First-principles data

| Formula | System | Theory | Remark | Binding energy of Br relative to a free Br atom (positive if bound), charge state 0 before and after binding [eV] |
|---|---|---|---|---|
| an As dangling bond (backed by one Al, one Ga and one In) with added Br near the interface of Al2O3 on As-terminated In0.5Ga0.5As(001) | 0.8 Å into the In0.5Ga0.5As from interface 2, the lower As-terminated (001) face of In0.5Ga0.5As against Al2O3 | HSE06 hybrid DFT | one site in one model; the carrier is trapped on other atoms nearby; the site was built around H, so may be tight; a lower structure may be missing; the passivant also bonds to other atoms; a nearby site is lower; a lower state of another sort isn't counted; not checked against measurements | 1.67 |